DFT results

compound; case; method; remark; result
gaseous Ga(SMe)3⁻; doublet, anion of: tris(methanethiolato)gallium; ωB97X-D3(BJ); -; "charge on the Ga atom from Hirshfeld population analysis (HPA) 0.08 e; Hirshfeld charge on each methanethiolato ligand -0.36 e; Ga Hirshfeld spin population 0.65; Hirshfeld spin population on each methanethiolato ligand 0.12"
gaseous GaHMe2⁺; doublet, cation of: hydridodimethylgallium; ωB97X-D3(BJ); -; "charge on the Ga atom from Hirshfeld population analysis (HPA) 0.72 e; q_Hirshfeld(terminal H on central Ga) -0.03 e; least positive Hirshfeld charge on one methyl ligand 0.04 e; highest signed partial charge on one Me ligand (Hirshfeld partitioning) 0.27 e; Ga Hirshfeld spin population 0.17; Hirshfeld spin population on the terminal H atom bonded to the central Ga 0.03"
gaseous GaMeCl2⁻; doublet, anion of: dichloro(methyl)gallium; ωB97X-D3(BJ); -; "charge on the Ga atom from Hirshfeld population analysis (HPA) 0.11 e; Hirshfeld fragment charge of the CH3 ligand -0.28 e; Hirshfeld partial charge on each chlorine atom -0.41 e; Ga Hirshfeld spin population 0.70; Hirshfeld-partitioned spin population of the methyl fragment 0.14; Hirshfeld spin population ρ_spin of each Cl 0.08"
gaseous GaMe2(NC4H8)⁻; doublet, anion of: dimethyl(pyrrolidino)gallium; ωB97X-D3(BJ); the ion is at best metastable; "charge on the Ga atom from Hirshfeld population analysis (HPA) 0.09 e; Hirshfeld partial charge on each Me ligand -0.32 e; Hirshfeld charge on the pyrrolidino ligand -0.44 e; Ga Hirshfeld spin population 0.69; Hirshfeld spin population of each methyl group bound to the central atom 0.09; Hirshfeld spin population on the pyrrolidino ligand 0.12"